Calculated properties

Calculations on the reaction Ru(EtCp)2* → Ru(cyclo[C(CHCH3)CHCHCHCH])(EtCp)* + H* on Ru(0001) precovered with 7.5 O per nm² (1.59 nm² surface supercell) with rev-vdW-DF2 (remark: the barrier may be too high, as the path starts above the reactants' lowest state) yield a length of the breaking C-H bond in the transition state of 1.66 Å, a modulus of the imaginary harmonic frequency of the transition structure on a rigid slab of 864 cm-1, a net Bader charge of the adsorbate at the transition state of 0.19 e and a ZPVE correction to the forward barrier height of -0.14 eV.
With rev-vdW-DF2, we obtain for H transfer from adsorbed cyclo[CH2CH2CHCHCH] to the Ir(111) surface to form adsorbed cyclopentadiene a length of the breaking C-H bond in the transition state of 1.46 Å, a modulus of the imaginary harmonic frequency of the transition structure on a rigid slab of 696 cm-1, a net Bader charge of the adsorbate at the transition state of -0.01 e and a ZPVE correction to the forward barrier height of -0.13 eV.
With rev-vdW-DF2, we obtain for the Langmuir–Hinshelwood step cyclo[C(CHCH2)CHCHCHCH](a) + O(a) → cyclo[C(CHCH)CHCHCHCH](a) + OH(a) over Mo(110) a length of the breaking C-H bond in the transition state of 1.57 Å, a d(H–O) at the transition state for the incipient bond of 1.21 Å, a modulus of the imaginary harmonic frequency of the transition structure on a rigid slab of 1388 cm-1, a net Bader charge of the adsorbate at the transition state of -2.29 e and a ZPVE correction to the forward barrier height of -0.13 eV.
With rev-vdW-DF2, we obtain for the reaction CH3CH* + O* → CH3C* + OH* on Rh(211) a length of the breaking C-H bond in the transition state of 1.41 Å, a d(H–O) at the transition state for the incipient bond of 1.23 Å, a modulus of the imaginary harmonic frequency of the transition structure on a rigid slab of 1377 cm-1, a net Bader charge of the adsorbate at the transition state of -0.74 e and a ZPVE correction to the forward barrier height of -0.15 eV.
Calculations on the dissociation of adsorbed CH3CNCH2 into adsorbed CH3CNCH and H on the Al/Ir-terminated IrAl(110) surface with rev-vdW-DF2 yield a length of the breaking C-H bond in the transition state of 1.45 Å, a modulus of the imaginary harmonic frequency of the transition structure on a rigid slab of 673 cm-1, a net Bader charge of the adsorbate at the transition state of -0.32 e and a ZPVE correction to the forward barrier height of -0.15 eV.
Calculations on the reaction CH3NH2* → CH2NH2* + H* on Si-terminated PtSi(011) (axes b < a < c) with rev-vdW-DF2 (remark: the barrier may be too low, as DFT didn't follow the whole path; a much lower path may exist) yield a length of the breaking C-H bond in the transition state of 2.09 Å, a modulus of the imaginary harmonic frequency of the transition structure on a rigid slab of 37 cm-1, a net Bader charge of the adsorbate at the transition state of -0.04 e and a ZPVE correction to the forward barrier height of -0.19 eV.
Calculations on the reaction CH3CH2C* → CH3CHC* + H* on Co/Si-terminated CoSi(100) with rev-vdW-DF2 yield a length of the breaking C-H bond in the transition state of 1.67 Å, a modulus of the imaginary harmonic frequency of the transition structure on a rigid slab of 626 cm-1, a net Bader charge of the adsorbate at the transition state of -1.51 e and a ZPVE correction to the forward barrier height of -0.12 eV.
Calculations on C5H6(ad) → C5H5(ad) + H(ad) on RuAl(100) (Al-terminated) with rev-vdW-DF2 yield a length of the breaking C-H bond in the transition state of 1.69 Å, a modulus of the imaginary harmonic frequency of the transition structure on a rigid slab of 650 cm-1, a net Bader charge of the adsorbate at the transition state of -1.53 e and a ZPVE correction to the forward barrier height of -0.14 eV.
With rev-vdW-DF2, we obtain for the dissociation of adsorbed CH2CHCH2 into adsorbed CH2CHCH and H on the Ni/Si-terminated NiSi(111) surface (remark: the barrier may be too low, as DFT didn't follow the whole path) a length of the breaking C-H bond in the transition state of 1.76 Å, a modulus of the imaginary harmonic frequency of the transition structure on a rigid slab of 440 cm-1, a net Bader charge of the adsorbate at the transition state of -2.03 e and a ZPVE correction to the forward barrier height of -0.21 eV.
Calculations on the reaction dmbd* → CH3C(CH)C(CH2)CH3* + H* on Ru/Si-terminated CsCl-type RuSi(110) (dmbd: 2,3-dimethylbutadiene) with rev-vdW-DF2 yield a length of the breaking C-H bond in the transition state of 1.78 Å, a modulus of the imaginary harmonic frequency of the transition structure on a rigid slab of 721 cm-1, a net Bader charge of the adsorbate at the transition state of -1.04 e and a ZPVE correction to the forward barrier height of -0.18 eV.
Calculations on the dissociation of adsorbed CH2CH into adsorbed CH2C and H on the Al/Rh-terminated RhAl(110) surface with rev-vdW-DF2 yield a length of the breaking C-H bond in the transition state of 1.71 Å, a modulus of the imaginary harmonic frequency of the transition structure on a rigid slab of 669 cm-1, a net Bader charge of the adsorbate at the transition state of -0.87 e and a ZPVE correction to the forward barrier height of -0.13 eV.
Calculations on CH2(a) → CH(a) + H(a) on the Al-terminated (110) face of Al3Ta with rev-vdW-DF2 yield a length of the breaking C-H bond in the transition state of 1.81 Å, a modulus of the imaginary harmonic frequency of the transition structure on a rigid slab of 768 cm-1, a net Bader charge of the adsorbate at the transition state of -2.09 e and a ZPVE correction to the forward barrier height of -0.16 eV.